DFT results

polar orthorhombic (Pca21) HfO2 with Ca on 6.25% of the cation sites and Nb on 12.5% of the cation sites, stress-free, one quasi-random Hf26Nb4Ca2O64 cell, uniform polarization reversal with the polar and spacer layers swapping roles by DFT (PBEsol) (remark: the same calculation in r2SCAN+rVV10 missed its lab check; another path to the same state is lower; real films switch at far lower fields) => intrinsic coercive field from the maximum slope of the switching path, forward 11.1 MV/cm, homogeneous-switching coercive field from the path's steepest slope, backward 10.8 MV/cm
HfO2(001) (monoclinic, clean surface), ordered monolayer of the sulfonic acid C6H6O3S (R-SO3H → RSO3* + H*, R = phenyl, H* on a surface anion) by BEEF-vdW on rev-vdW-DF2 geometries (remark: not checked against measurements; the surface may rebuild to a lower form; a small difference, which magnifies errors; at one density or more, includes a rearrangement of the surface) => reaction energy per additional molecule as coverage goes from 2.53 to 3.79 nm⁻² (negative if favourable) -1.3 eV
bare Mo(110), band of the symmetric N-H stretch of NH2 bonded to Mo and N (one mode per cell) at the reacting site after the step N2H4 → NHNH2* + H* (N2H4 dissociates at a bond to H), 1.1 nm² cell by DFT (PBEsol) (remark: the product may have lower forms) => average length of the bonds undergoing the stretching vibration 1.031 angstrom
reaction Ni(tmeda)* → Ni* + tmeda* on Al-terminated Ni2Al3(10-11), tmeda: tetramethylethylenediamine by r2SCAN+rVV10//rev-vdW-DF2 (remark: the same calculation in rev-vdW-DF2 missed its lab check; the surface itself rearranges) => intrinsic activation energy of the surface step, from the adsorbed reactant 1.50 eV